First-principles data

r²SCAN gives Fe1 Mn2 in #15 a mean Bader basin volume (Mn) of 12.6 Å³ and a mean Bader basin volume (Fe) of 13.5 Å³.